[r2SCAN] CsCl-type PdCu: electron-phonon coupling constant λ = 0.100, electron MFP at room temperature = 34.44 nm